Simulation summary

HfZrGe2O8 (#119)
functional: SevenNet-0 (machine-learned potential)
c44: 71.47 GPa
Poisson's ratio (Hill): 0.319
longitudinal sound speed in the polycrystalline material: 6.922 km s⁻¹
transverse elastic wave velocity in the polycrystal: 3.572 km s⁻¹
Debye temperature (elastic): 519.4 K

Ni2Al5 (#194)
functional: EAM (force field)
remark: doubtful: it relaxed to a cell whose proportions differ from the given one's by over 8%
c44: 26.55 GPa
Poisson's ratio (Hill): 0.370
longitudinal sound speed in the polycrystalline material: 5.594 km s⁻¹
transverse elastic wave velocity in the polycrystal: 2.539 km s⁻¹
Debye temperature (elastic): 340.0 K